First-principles data

1. Mo₈Nb₂Ta in C2/m, monoclinic: MACE-MPA-0 (machine-learned potential) ΔHf -0.09 eV atom⁻¹
2. ZnCdMgSe₃ in Imm2, orthorhombic: PBEsol+D3(BJ) (remark: doubtful: it includes the strain energy of another functional's geometry) ΔHf -0.72 eV atom⁻¹
3. Ir₄WMo₃Zr₄Hf₄ in P4̄3m, cubic: r2SCAN-L ΔHf -0.54 eV atom⁻¹
4. GaIn₇As₆Sb₂ in Pm, monoclinic: r²SCAN ΔHf -0.34 eV atom⁻¹
5. α-SrSiO3 in C2/c: optB88-vdW (remark: doubtful: it includes the strain energy of another functional's geometry) ΔHf -3.28 eV atom⁻¹; vs lab value: formation enthalpy -1601 kJ/mol, or -3.319 eV/atom (298 K)
6. Sn₂MgCaO₆ in R3, rhombohedral: GGA-PBEsol ΔHf -2.22 eV atom⁻¹
7. Nb₂ZrN in P4/nmm, tetragonal: r2SCAN+SOC (remark: doubtful: it includes the strain energy of another functional's geometry) ΔHf -0.93 eV atom⁻¹
8. SnPb₄S₂Se₃ in R3̄m, rhombohedral: SevenNet-0 (machine-learned potential) ΔHf -0.53 eV atom⁻¹
9. PbAgCs₂Br₆ in I4/m, tetragonal: rev-vdW-DF2 (remark: doubtful: it includes the strain energy of another functional's geometry) ΔHf -1.34 eV atom⁻¹
10. Sn₄ZnCo₂ in R3̄m, rhombohedral: optPBE-vdW (remark: doubtful: it includes the strain energy of another functional's geometry) ΔHf -0.02 eV atom⁻¹
11. Bi₂Y₈Te₃S₃ in C2/m, monoclinic: WC (remark: doubtful: it includes the strain energy of another functional's geometry) ΔHf -1.50 eV atom⁻¹
12. Ge4Te3SSe4 in P1: PET-MAD-S 1.6+D3(BJ) (machine-learned potential) ΔHf -0.21 eV atom⁻¹
13. Pt4Bi3SbAs4 in R3: TPSS (remark: doubtful: it includes the strain energy of another functional's geometry) ΔHf -0.32 eV atom⁻¹
14. CoY₃Te in P2₁/m, monoclinic: MACE-MPA-0 (machine-learned potential) ΔHf -0.65 eV atom⁻¹
15. Ni₂Co₃Fe₂ in R3m, rhombohedral: optPBE-vdW (remark: doubtful: it includes the strain energy of another functional's geometry) ΔHf 0.03 eV atom⁻¹
16. Pt₄NiRu in Amm2, orthorhombic: r²SCAN ΔHf 0.01 eV atom⁻¹
17. D024 Pt₃Zr in P6₃/mmc, hexagonal: SG4 (remark: doubtful: it includes the strain energy of another functional's geometry) ΔHf -1.05 eV atom⁻¹; vs lab value: formation enthalpy -552 kJ/mol (298 K)
18. In₁₆Au₂AgNi₅ in I222, orthorhombic: r²SCAN ΔHf -0.13 eV atom⁻¹
19. Bi₄S₃O₃ in Cc, monoclinic: BLYP+D3(BJ) (remark: doubtful: it includes the strain energy of another functional's geometry) ΔHf -0.78 eV atom⁻¹
20. Y₂SiGeO₇ in P4₃, tetragonal: r²SCAN ΔHf -3.18 eV atom⁻¹
21. Ta₂Nb₃V₂C₇ in R3m, rhombohedral: SevenNet-0 (machine-learned potential) ΔHf -0.52 eV atom⁻¹
22. Zr₄I₄BrCl₃ in P1, triclinic: r2SCAN+D3(BJ)-ATM ΔHf -1.57 eV atom⁻¹
23. Cd₄MgS₅ in I4̄m2, tetragonal: GGA-PBEsol ΔHf -0.80 eV atom⁻¹
24. Sc4CNO2 in I4/mmm: vdW-DF-C09 (remark: doubtful: it includes the strain energy of another functional's geometry) ΔHf -2.59 eV atom⁻¹